Computed values

| Formula | Space group | Theory | non-dissociative H2O adsorption energy with the r2SCAN functional [eV] |
|---|---|---|---|
| Mg2RhIn5(001) surface | Cmcm | r²SCAN | -0.26 |